Calculated properties

When Li2BiNbO6 [R3] is calculated with MACE-MPA-0 (machine-learned potential), the volume is 12 Å³/atom.